Calculated properties

compound, symmetry, functional, result
MnPt2Ag, "P4/mmm, #123", r²SCAN, Mn 3d orbital occupancy per atom 5.5; occupied Mn 3d band center relative to the Fermi level -3.06 eV; Pt 5d orbital occupancy per atom 9.1; occupied Pt 5d band center relative to the Fermi level -3.02 eV; Ag 4d orbital occupancy per atom 9.8; occupied Ag 4d band center relative to the Fermi level -4.38 eV
CeCuGa3, "I4mm, #107", r²SCAN, Ce 5d orbital occupancy per atom 2.3; occupied Ce 5d band center relative to the Fermi level -2.46 eV; Ce 4f orbital occupancy per atom 1.1; occupied Ce 4f band center relative to the Fermi level -0.35 eV; Cu 3d orbital occupancy per atom 9.6; occupied Cu 3d band center relative to the Fermi level -3.60 eV